DFT results

At the r2SCAN molecular dynamics level, one impact of a neutral 25 eV He atom on bare W(100) (incident along the normal, on a line that passes 1.45 Å from W at the top and 1.70 Å from W at the top, slab at 0 K) (remark: one trajectory, not a mean) shows a max. He depth relative to the highest host atom (positive below, negative above) of 3.55 Å, a shortest distance reached between the projectile and any tungsten atom of 1.09 Å and a maximum W recoil energy in the slab of 1.86 eV.